{"compound": "Y2CuAu", "space_group": "Fm-3m", "method": "DFT (LDA)", "density of states within about 0.2 eV of the Fermi level [states/eV per atom]": 0.557, "mean Fermi velocity [10⁵ m/s]": 4.321}
{"compound": "NiAgP", "space_group": "F-43m, cubic", "method": "DFT-HSE06", "remark": "doubtful: it includes the strain energy of another functional's geometry", "energy of formation [eV per atom]": 0.14}
{"compound": "kesterite SnCu2MgSe4", "system": "shear strain of +3% between the [110] and [001] directions", "method": "DFT-r2SCAN", "theoretical band gap [eV]": 0.23}
{"compound": "Cu2NiSr", "space_group": "R-3m, rhombohedral", "method": "optB86b-vdW", "volume [Å³ per atom]": 19.0}
{"compound": "LaCd2SnGe", "space_group": "I4mm", "method": "PET-OMat-S (machine-learned potential)", "elastic constant C44 [GPa]": 7.23, "Poisson's ratio (Hill average)": 0.383, "longitudinal speed of sound in a polycrystal [km/s]": 3.245, "transverse speed of sound in a polycrystal [km/s]": 1.412, "elastic Debye temperature [K]": 161.3}
{"compound": "GaAgAu5", "space_group": "P4/mmm, tetragonal", "method": "PET-OMAD-S (machine-learned potential)", "energy of formation [eV per atom]": -0.07}
{"compound": "Pt2MnTi", "space_group": "I4/mmm, tetragonal", "method": "PBEsol+DMFT", "largest lasting moment of a d shell in the paramagnet [μB]": 3.585, "largest instantaneous moment of a d shell [μB]": 3.734}
{"compound": "Ag3NaRb2Cs2S4", "space_group": "Fmm2, orthorhombic", "method": "DFT-r2SCAN", "hole mass (harmonic mean over directions) [m_e]": 1.020}